{"formula": "zinc-blende GaAs", "sg": "F-43m", "case": "N on As's site, charge 0, Td symmetry", "xc": "HSE06 at r²SCAN's lattice", "average N–Ga bond length (4 bonds of the defect N, 64-site supercell, single k-point) [angstrom]": 2.076}